Calculated properties

With LAK on r2SCAN geometries, we obtain for an O atom (bonded to 2 In, 1 Ga and 1 Zn; 3.81 Å from the defect) at interstitial H (charge -1; as H on metal; nearest metals Zn at 1.6 Å, Ga at 1.8 Å, Ga at 2.7 Å, In at 3.1 Å and Ga at 3.3 Å) in amorphous InGaZnO4 (remark: such values missed their lab check; a learned potential made the glass; usually not the lowest form at this charge) a ¹⁷O NMR quadrupolar coupling parameter C_Q of -3.19 MHz.